Simulation summary

HfTi4C5 in I4/m, (001) surface, 8.7 Å film by DFT-PBEsol -> γ_surf 1.9 J/m^2
Sr-Au-Ag compound Sr2Au3Ag in Cm, (010) surface, 4.7 Å thick film by MACE-MPA-0 (machine-learned potential) -> γ_surf 0.7 J/m^2